Formula; Symmetry; Functional; Calculated bandgap energy [eV]
C9H14O5; P21; HSE06; 6.2
KMnCr2O8; P-1; HSE06; 2.6